Calculations on Se₀.₄₈As₀.₃₅Ge₀.₁₇ glass with r²SCAN with HSE06's shift (remark: a learned potential made the glass) yield a refractive index at a wavelength of 1550 nm of 2.905.
Calculations on amorphous Sn37Mg26In23Ga14 oxide with r²SCAN with HSE06's shift (remark: a learned potential made the glass) yield a theoretical E_Tauc of 2.64 eV and a refractive index at a wavelength of 633 nm of 1.972.
With r2SCAN meta-GGA, we obtain for a-Al$_{16.3}$Hf$_{14.7}$Si$_{9.8}$O$_{30.8}$N$_{28.4}$ (remark: a learned potential made the glass) an ε(0) of 13.9.
With r²SCAN+rVV10, we obtain for Al₀.₄₆Hf₀.₂₉Ta₀.₂₅O₁.₉ glass (remark: a learned potential made the glass) a density of 6.603 g/cc, a Young's modulus E of 123 GPa, an average coordination number of the cations of 5.36, an average bond length d_avg of 1.953 Å and a formation energy E_f of -3.30 eV per atom.
With r²SCAN+rVV10, we obtain for Si-N glass (12 at.% N, balance Si, 2.376 g/cm3) (remark: a learned potential made the glass) a Young's modulus E of 127 GPa, an average coordination number of 3.84, an average bond length d_avg of 2.259 Å, a formation energy E_f of 0.0572 eV per atom and a scalar pressure of -1.3 GPa.
With r2SCAN meta-GGA, we obtain for amorphous Si56Mg32Ba12 oxynitride with 46% N (remark: a learned potential made the glass) an ε(0) of 9.49.
With r²SCAN with HSE06's shift, we obtain for amorphous Ge15In15Te70 (remark: a learned potential made the glass) a refractive index at a wavelength of 1550 nm of 4.293.
With r²SCAN with HSE06's shift, we obtain for amorphous Al67Si18Bi15 oxide (remark: a learned potential made the glass) a theoretical E_Tauc of 4.57 eV and a refractive index at a wavelength of 633 nm of 1.798.